Simulation summary

Calculations on a slab cut parallel to the (100) plane of Zr2AlSi2 (thickness ≈ 8 Å, indices referred to the ordered cell, Ga substituted for the outermost Al) with MS-PBEl yield an electron work function of 4.0 eV. Calculations on CoNiInSb (100) in P21, monoclinic (14.6 Å thick film) with HSE06 hybrid DFT yield an electron work function of 4.4 eV.